Calculated properties

[r2SCAN+U] CrVO₄ in #31: stabilization energy of the best altermagnetic state over the best non-altermagnetic state = -47.6 meV per magnetic atom
[PET-OMat, harmonic, on a structure that the potential relaxed and DFT didn't] NiSi2S5 in Pnma: MLIP-predicted lowest ω_opt(Γ) (< 0 if imaginary) = 3 cm-1, maximum phonon frequency at Γ from a machine-learned interatomic potential (no NAC) = 610 cm-1, lowest vibrational wavenumber among modes that double the unit cell (machine-learned force field, negative when imaginary) = 0 cm-1, highest phonon wavenumber calculated with a machine-learning force field = 610 cm-1
[r2SCAN+DMFT at 600 K with a fixed double counting, paramagnetic] Co₃Pd₂Cu₄H₅ in #139, double counting: fixed, bands: r2scan, kelvin: 600: DMFT gap in the paramagnetic phase = 0.0 eV, largest long-lived local moment of the paramagnet along a single axis from dynamical mean-field theory = 1.45 μB, max. local √⟨m_z²⟩ (DMFT) = 1.73 μB
[hybrid DFT (HSE06)] Cs2Pb5B4Se12 in P1: calculated electronic band gap = 1.84 eV